Calculations on the neutral Cs self-interstitial (Cs$_{\mathrm{i}}$) in CsRbHCl [R3m] (periodic cell with 28 atoms) with DD-PBE0 yield a calculated widest band gap in the vicinity of the Fermi level of 3.473 eV, a calculated HOMO-LUMO gap of 1.974 eV, a net μ$_{spin}$ per cell of 1 Bohr magnetons and a largest local magnetic moment (spin contribution) of 0.033 Bohr magnetons.